Computed values

r2SCAN+U predicts that RhFe2Ba3O9 (P6_3mc) has a magnetic moment at the Rh site of 1.17 Bohr magnetons.
r2SCAN predicts that IrNiFeNb (Pmmm) has a magnetic moment at the Nb site of -0.45 Bohr magnetons, a magnetic moment at the Fe site of 2.46 Bohr magnetons, a magnetic moment at the Ni site of 0.03 Bohr magnetons and a magnetic moment at the Ir site of 0.11 Bohr magnetons.
r2SCAN+U gives RaCrP2O8 (C2/m) a magnetic moment at the Cr site of 1.78 Bohr magnetons.
r2SCAN predicts that RuSr3O6 (P2_1/c) has a magnetic moment at the Ru site of 1.09 Bohr magnetons.
r2SCAN gives RhCeGe (Pnma) a magnetic moment at the Ce site of 0.75 Bohr magnetons.
r2SCAN gives SnMgLa (P4/nmm) a magnetic moment at the La site of 0.32 Bohr magnetons, a magnetic moment at the Mg site of 0.04 Bohr magnetons and a magnetic moment at the Sn site of -0.05 Bohr magnetons.
r2SCAN gives Zn5Rh6Cr (Cmmm) a magnetic moment at the Cr site of 2.57 Bohr magnetons.
r2SCAN predicts that CeCm4N5 (R-3m) has a magnetic moment at the Ce site of -0.40 Bohr magnetons.
r2SCAN+rVV10 gives PuInCdCl6 (P-31c) a magnetic moment at the Pu site of 4.71 Bohr magnetons.
r2SCAN gives Y2ZrNi9 (R-3m) a magnetic moment at the Y site of -0.04 Bohr magnetons and a magnetic moment at the Zr site of -0.10 Bohr magnetons.
r2SCAN predicts that Ca2SrBa8 (C2/m) has a magnetic moment at the Sr site of 0.07 Bohr magnetons.
r2SCAN+U gives CuFeF6 (Fm-3m) a magnetic moment at the Cu site of -1.20 Bohr magnetons and a magnetic moment at the Fe site of 3.97 Bohr magnetons.